Computed values

| formula | space group | functional | remark | magnetic moment [μB per atom] |
|---|---|---|---|---|
| hexagonal CaGaMg2N3 | P63mc, #186 | DFT-r2SCAN | - | 0.00 |
| cubic LiPd3 | Pm-3m, #221 | DFT-PBE | - | 0.00 |
| monoclinic CrF4V | P21/c, #14 | r²SCAN+U | - | 1.17 |
| monoclinic Al5Be4Mo3O16 | Pm, #6 | r²SCAN+U | - | 0.11 |
| Fe3CoP2 | Amm2 | DFT-r2SCAN | - | 0.92 |
| tetragonal B4EuRu4 | P42/nmc, #137 | DFT-PBE | - | 0.00 |
| rhombohedral BiIPbSe2 | R3m, #160 | rev-vdW-DF2 | - | 0.00 |
| K2PtTe2 | Immm | DFT-HSE06 | - | 0.00 |
| orthorhombic CdH2IN | Pmma, #51 | optB86b-vdW | - | 0.00 |
| chalcopyrite AgAlTe2 | - | HSEsol | - | 0.00 |
| tetragonal Ac2HfO6Zn | I4/m, #87 | DFT-r2SCAN | - | 0.00 |
| orthorhombic Ba18Dy7Ga5O36 | Amm2, #38 | DFT-HSE06 | 4f moments left out | 0.00 |
| monoclinic AlCu4F15K4 | Pm, #6 | DFT-r2SCAN | - | 0.00 |
| LaGdI6 | R-3 | r²SCAN+rVV10 | - | 0.88 |
| monoclinic BrCuSe2 | P21/c, #14 | HSE06+D3 | - | 0.00 |
| tetragonal AgIn2LiSe4 | I-4, #82 | DFT-r2SCAN | - | 0.00 |
| tetragonal Cl2La3N5Ti2 | I4/mmm, #139 | DFT-r2SCAN | - | 0.00 |
| tetragonal AlI4Li | P-42c, #112 | r²SCAN+rVV10 | - | 0.00 |
| monoclinic Na2O4W | C2/c, #15 | DFT-PBE | - | 0.00 |
| trigonal BiO6SbTi | P312, #149 | r²SCAN+rVV10 | - | 0.00 |
| tetragonal AsLuSc | P4/nmm, #129 | DFT-PBE | - | 0.08 |
| orthorhombic CaCd2Pt | Cmcm, #63 | DFT-r2SCAN | - | 0.00 |
| tetragonal Be2Si2Ta | I4/mmm, #139 | DFT-r2SCAN | - | 0.00 |
| monoclinic B2BaBeO5 | P21, #4 | DFT-r2SCAN | - | 0.00 |